PBEsol run on BaSb4Sn3 [Pm-3m, #221] finished: formation energy per atom = -0.04 eV per atom
r²SCAN+U+rVV10 run on CrBO3 [R-3c] finished: formation energy per atom = -2.55 eV per atom
r2SCAN run on Ge9N8Se2S4 [Pma2] finished: formation energy per atom = -0.20 eV per atom
r2SCAN run on NO2SrW [Pmma, #51] finished: formation energy per atom = -2.21 eV per atom
r²SCAN+rVV10 run on Ca4IrN3 [P21/m, #11] finished: formation energy per atom = -0.89 eV per atom
r²SCAN+rVV10 run on AgSb5Te4 [R-3m] finished: formation energy per atom = -0.01 eV per atom
r2SCAN run on Cu2GaInO4 [R-3m, #166] finished: formation energy per atom = -1.36 eV per atom
r2SCAN run on Na2CO3 [C2/m] finished: formation energy per atom = -1.88 eV per atom; vs experimental value: formation enthalpy -1133 kJ/mol (298 K)
r2SCAN run on YAg5 [P6/mmm] finished: formation energy per atom = -0.10 eV per atom
HSE06 run on Ba4Hf3PoO12 [R-3] finished: formation energy per atom = -3.02 eV per atom
r²SCAN+rVV10 run on B2F7Rb [P2/c, #13] finished: formation energy per atom = -3.16 eV per atom
r2SCAN run on BMgPd6Sb [F-43m, #216] finished: formation energy per atom = -0.46 eV per atom
r²SCAN+rVV10 run on F2O3P4Si2 [P-1, #2] finished: formation energy per atom = -2.00 eV per atom
r²SCAN+rVV10 run on BCSc [Cmcm, #63] finished: formation energy per atom = -0.65 eV per atom
r2SCAN run on GeLi2MoO6 [R3, #146] finished: formation energy per atom = -2.07 eV per atom
r2SCAN run on O3SnSr [R-3c, #167] finished: formation energy per atom = -2.48 eV per atom
r2SCAN run on I3LaLi2 [R-3m, #166] finished: formation energy per atom = -1.30 eV per atom
r²SCAN+rVV10 run on LiNbO3-type O3SnZn finished: formation energy per atom = -1.82 eV per atom
r²SCAN+rVV10 run on ClITl2 [P4/mmm, #123] finished: formation energy per atom = -0.95 eV per atom
r2SCAN run on Ag2As2CuK3 [C2/m, #12] finished: formation energy per atom = -0.43 eV per atom
r2SCAN run on AcHfO3 [Pm-3m, #221] finished: formation energy per atom = -3.37 eV per atom
r²SCAN+rVV10 run on Ba4Cd3Pt [Im-3m, #229] finished: formation energy per atom = -0.38 eV per atom
r2SCAN run on BaPPd3 [P4/nmm, #129] finished: formation energy per atom = -0.81 eV per atom
r2SCAN run on Ag2Au2BaSb2 [R-3m, #166] finished: formation energy per atom = -0.34 eV per atom